Calculated properties

formula; space group; method; energy of mixing from LiNbO3 and LiTaO3 in the R3c structure [meV/atom]
Li₂NbO₆Ta; R3, #146; PET-OMat-S (machine-learned potential); 2.658